Simulation summary

1. Ba6SSe5 in C2/m, no. 12, Se-site Cl (site 2 of 3), site fraction 1/20: r2SCAN+D3(BJ) (remark: doubtful: it includes the strain energy of another functional's geometry) energy of substitution -0.04 eV
2. NbPd14Ag in P4/mmm, no. 123, Pd-site Zn (site 1 of 5), site fraction 1/28: HSE06 hybrid DFT energy of substitution -1.51 eV